Simulation summary

- gaseous tBuSH⁺, doublet, cation of: tert-butanethiol: ωB97X-D3(BJ) Hirshfeld spin population on the C atom not bonded to H 0.04, Hirshfeld spin population on the SH group 0.86